DFT results

- mono-H-terminated Si(100)-(2×1) (one H bonded to each dimer atom) following adsorption of 3.4 HF per nm², 1.18 nm² surface cell: HSE06//r²SCAN+rVV10 (remark: a rebuilt layer, which a real surface needn't reach; r2SCAN+rVV10 missed its lab check on level shifts) vacuum-referenced VBM of the slab's upper half -6.11 eV, LUMO level of the upper half of the slab relative to vacuum -4.07 eV